Computed values

1. Li3ClI2 (Imm2, no. 44), (100) facet, 4.3 Å film: PBEsol ionisation energy 6.79 eV